* ScSe3Y (space group Pnma, #62), at 300 K: DFT (r2SCAN) lattice thermal conductivity along the a axis within a single 100 nm grain 1.5 W/m-K, lattice thermal conductivity κL of an individual 100 nm crystallite along the b axis 1.4 W/m-K, lattice thermal conductivity along the c axis within a single 100 nm grain 1.2 W/m-K
* CsS3Sn (space group P-1, #2), at 300 K: r²SCAN+rVV10 lattice thermal conductivity along the a axis within a single 100 nm grain 1.5 W/m-K, lattice thermal conductivity κL of an individual 100 nm crystallite along the b axis 0.55 W/m-K, lattice thermal conductivity along the c axis within a single 100 nm grain 0.95 W/m-K